At the HSE03 level, tetragonal TiMoCN (I-4m2) shows a calculated band gap of 0.00 eV.